Simulation summary

Crystal; Functional; Volume change on adding the dopant [Å³]; Residual ΔE after dopant removal [eV]; Residual volume change after dopant removal (absolute value) [Å³]
Sb dopant occupying Si site 4 in plane 1 of an amorphous Ti₀.₅₀Si₀.₅₀ contact to Si (2 Ti and 2 Si nearest neighbors, sample 8); r2SCAN; 7.03; 0.0015; 0.23